Simulation summary

Compound & System & Functional & Remark & Transition level below conduction band (+1/0) [eV] & Transition level below conduction band (0/-1) [eV] & Transition level above valence band (+1/0) [eV] & Transition level above valence band (0/-1) [eV] \\
\hline
nitrogen substituting for oxygen in amorphous InGaZnO$_4$ with a low density of 4.75 g/cm³ & site: O, original neighbors: Ga 1.84 Å, Ga 2.02 Å, In 2.25 Å, Zn 2.35 Å & HSE06 hybrid DFT & a learned potential made the glass; not checked against measurements, and a related check on crystals missed; a single hole may be bound too weakly; one site in one model & 0.86 & 0.98 & 1.71 & 1.59 \\